| compound | symmetry | system | functional | remark | result |
|---|---|---|---|---|---|
| MgBeSe2(11-20) slab | P3m1, No. 156 | d_slab = 5.8 Å | PBEsol | - | surface energy 0.39 J/m2 |
| MgMnP(100) slab | P4/nmm, No. 129 | d_slab = 5.6 Å | LDA | - | computed band gap 0.00 eV |
| RhPd3Te6 | R3 | Ni substituting for Pd (site 2 of 3), 1 in 12 | vdW-DF2 | doubtful | density of states within about 0.4 eV of the Fermi level 0.497 states/eV per atom |
| Ta3Nb2Mo | Cmmm | - | r2SCAN | - | computed band gap 0.00 eV |
| La2ScIr4Ga3 | C222, No. 21 | Ag(Ir) (site 3 of 3), on 1 of 12 sublattice sites | r2SCAN | - | lattice constant a 6.025 Å; lattice constant b 6.026 Å; lattice constant c 10.89 Å; mean distance from the doped site to its 5 nearest neighbours 2.775 Å; change in volume per atom 1.228 % |
| ZrPd2Sb | P6_3/mmc, No. 194 | Va(Zr)^0, supercell of 32 atoms | PBEsol | - | density of states within about 0.4 eV of the Fermi level 0.579 states/eV per atom |
| Cs2PtHgBr6(100) slab | I4/mmm, No. 139 | d_slab = 15.6 Å | SCAN+rVV10 | - | ionization potential 5.82 eV |
| rock-salt indium monophosphide | - | Pt(In), on 1 of 16 sublattice sites | r²SCAN+rVV10 | - | density of states within about 0.4 eV of the Fermi level 0.402 states/eV per atom |
| Cu2C3S3 | P-1, No. 2 | Cd(Cu) (site 3 of 3), on 1 of 8 sublattice sites | r2SCAN | - | lattice constant a 3.993 Å; lattice constant b 8.184 Å; lattice constant c 8.404 Å; mean distance from the doped site to its 3 nearest neighbours 2.560 Å; change in volume per atom 3.164 % |
| gamma-trititanium pentaoxide | - | Se(O) (site 1 of 3), on 1 of 20 sublattice sites | SevenNet-0 (machine-learned potential) | - | substitution energy 5.11 eV |
| HfTiIr4Zn2 | P4/mmm, No. 123 | Zr(Ti), on 1 of 4 sublattice sites | HSEsol | doubtful | density of states within about 0.4 eV of the Fermi level 0.098 states/eV per atom |
| CaLa2Bi9 | P4/mmm, No. 123 | - | r2SCAN | - | density of states within about 0.4 eV of the Fermi level 0.538 states/eV per atom |